Simulation summary

Ba₃Ca₂Si₂N₆ (C2/c, no. 15) by HSE06 hybrid DFT -> average volume per atom 17.1 A^3/atom
Tl₄SiS₄ (Cc, no. 9) by r2SCAN+rVV10 -> E_form -0.63 eV/atom
stannite-type Cu₂CdSiTe₄ by HSE06 hybrid DFT -> ε∞ 9.00, lowest optical phonon frequency ω_opt(Γ) 45 cm⁻¹, wavenumber of the highest vibrational mode at the Brillouin zone center with TO–LO splitting 376 cm⁻¹
AgTe₂ (100) (Pa3̄, no. 205) by r2SCAN meta-GGA -> surface energy σ 0.19 J/m²
BaSrCaWO₆ (Cm, no. 8) by r2SCAN+rVV10 -> net magnetization 0.00 Bohr magnetons per atom
Ca₅Ge₂Bi (I4/mcm, no. 140) by r2SCAN meta-GGA -> volumetric mass density 4.01 g/cm³, energy relative to the most stable decomposition products -14 meV per atom, cohesive energy (E_coh) 3.42 eV/atom, total DOS at the Fermi energy 0.06 per eV per atom
β-hafnium molybdate (C2/c, no. 15) by r2SCAN meta-GGA -> shear modulus G 48 GPa, Young's modulus (Y) 126 GPa
CaLaAgF₆ (101̄1) (P3, no. 143) by r2SCAN meta-GGA -> surface energy σ 0.63 J/m²
orthorhombic dicobalt phosphide by r2SCAN meta-GGA -> E_form -0.41 eV/atom [measured: formation enthalpy -45 kcal/mol (298 K)]
TlLaTe₂ (R3̄m, no. 166) by r2SCAN+rVV10 -> volumetric mass density 6.65 g/cm³, energy relative to the most stable decomposition products -2 meV per atom, cohesive energy (E_coh) 4.22 eV/atom
HgWO4 (C2/c) by r2SCANh -> calculated lowest direct bandgap 3.89 eV, volumetric mass density 9.13 g/cm³, energy relative to the most stable decomposition products -38 meV per atom [measured: density 9.212 g/cm³ (monoclinic)]
Cd₄ZnSe₅ (R3m, no. 160) by derived from AMSET without the carriers' screening of phonons (r2SCAN's bands fitted to HSE06's, with spin-orbit coupling), and from the phonons' Boltzmann equation (r2SCAN+rVV10) -> peak dimensionless figure of merit for electron carriers at 300 K with the calculated phonon thermal conductivity κph 0.0193
CaMgPd (Pnma) by phonons alone in r2SCAN, at 300 K -> electron λ_mfp(300 K) 17.5 nm, r2SCAN electron-phonon resistivity at 300 K, SOC-corrected where applicable 9.81 μΩ-cm
La₃Cu₃Bi₄ (I4̄3d, no. 220) by perturbation theory (r2SCAN) -> high-frequency dielectric constant ε∞ used in the AMSET calculation 25.4
ZnBeGe₂N₄ (Pc, no. 7) by HSE06 hybrid DFT -> calculated lowest direct bandgap 3.99 eV, calculated band gap including spin-orbit coupling 3.99 eV
Ag₂Ga₂TeS₃ (C2, no. 5) by r2SCAN meta-GGA -> aa component of the lattice thermal conductivity tensor at 300 K (BTE with r2SCAN force constants) 0.67 W/m-K, r2SCAN lattice thermal conductivity κL in the b direction at 300 K from the phonon Boltzmann equation 0.56 W/m-K, c-axis phonon thermal conductivity κph at T = 300 K (Boltzmann transport equation, r²SCAN meta-GGA) 0.69 W/m-K, phonon mean free path at which the normalized cumulative κL reaches 0.5 (BTE with r2SCAN, T = 300 K) 6.3 nm, mean κ_lat at 300 K with no phonon–isotope scattering (r2SCAN phonon BTE) 0.64 W/m-K, four-phonon contribution to the total scattering rate of heat-carrying phonons at 300 K (BTE, r2SCAN) 23.8 %